DFT results

Q: What does PBEsol give for ScInN2(110) surface (P4/mmm) (slab thickness = 4.5 Å)?
A: The E_vac − E_VBM is 3.9 eV.

Q: What does PBE+D3(BJ) give for TiSSe (P3m1)?
A: The density of states within about 0.4 eV of the Fermi energy is 0.272 states/eV per atom.

Q: What does PBE give for the (010) surface of SnSi2CGe2 (Imm2) (5.8 Å film)?
A: The E_surf is 0.9 J/m².

Q: What does PBE+D3(BJ) give for a 2D sheet of 2H-NbS2 (5L)?
A: The average distance from each atom to its closest neighbor is 2.467 Å, the thickness between the outermost atoms is 27.08 Å and the average layer spacing d_avg is 5.985 Å.